At the DFT-r2SCAN level, MnNi$_{6}$Ga in P$\bar{6}$m2, no. 187 shows a mean atomic volume of 11 Å³/atom. At the MS-PBEl level, CrPt$_{5}$ in Pm, no. 6 (-1.2% uniaxial strain along [010]) shows a net spin moment of 0.0 Bohr magnetons per atom. At the r²SCAN+D3(BJ) level, C$_{12}$H$_{12}$CrO$_{6}$ in R3, no. 146 (at 1.5 GPa) (remark: doubtful: two programs disagree under rVV10) shows a m$_{e}$* of 4.09 m0. According to DFT-r2SCAN, CaYPTe in R3m, no. 160 has a ΔE$_{f}$ of -1.8 eV/atom. At the DFT-PBEsol level, Fe$_{5}$GaZn$_{2}$ in P4/mmm, no. 123 shows a net spin moment of 1.4 Bohr magnetons per atom. According to DFT-r2SCAN, Ag$_{4}$Ge$_{2}$S$_{4}$TeSe in Cm, no. 8 (+2% biaxial strain in the (001) plane, other dimensions held) has an average nearest-neighbor distance ⟨d$_{NN}$⟩ of 2.387 Å, a minimum first-shell distance around Ag of 2.555 Å and a first-shell Ag bond distance (max.) of 2.840 Å. According to DFT-HSE06, alpha-BaZrP$_{2}$O$_{8}$ has a m$_{e}$* of 1.41 m0. According to DFT (LDA), CoNiAl$_{3}$ in Imm2, no. 44 (-1% biaxial strain in the (100) plane) has a computed bandgap energy of 0.0 eV. According to DFT-r2SCAN, Mo$_{5}$Al$_{2}$C$_{3}$ in R$\bar{3}$m, no. 166 has a volumetric mass density of 7.414 g/cm³, an average nearest-neighbor distance ⟨d$_{NN}$⟩ of 2.244 Å, a lattice constant a of 3.035 Å, a unit-cell parameter c of 47.99 Å and an average distance from the Mo site to its first coordination shell of 2.133 Å. At the MS-B86bl level, Ba$_{3}$Nb$_{2}$HfO$_{9}$ in P$\bar{3}$m1, no. 164 shows an electronic DOS in a window of about ±0.4 eV centered on the Fermi energy of 0.242 states/eV per atom. According to DFT-PBEsol, Sr2NbIrO6 (strontium niobium iridium oxide) in Fm-3m, No. 225 has a compression modulus of 197 GPa. At the DFT-r2SCAN level, Hf$_{2}$ZrSe$_{4}$Te$_{2}$ in P$\bar{3}$m1, no. 164 shows an electronic DOS in a window of about ±0.2 eV centered on the Fermi energy of 0.113 states/eV per atom.